{"compound": "rutile tin dioxide", "system": "complex formed by Ga at the Sn position and Nb at the Sn position, charge +1, spin 1/2, about Cs symmetry, nucleus: Sn with 6 O at 2.06 to 2.07 Å, 4.67 Å from the atom with the most spin", "method": "PBEsol on HSE06 geometries", "remark": "the isotropic part lacks core polarization", "isotropic ¹¹⁹Sn hyperfine coupling constant A_iso [MHz]": 27.8, "anisotropic part (A∥ − a)/2 of the ¹¹⁹Sn hyperfine interaction [MHz]": 0.41}